Computed values

hexagonal YAlO3 by MACE-MPA-0 (machine-learned potential) → relative energy vs. the Pm-3m polymorph -41.41 meV/atom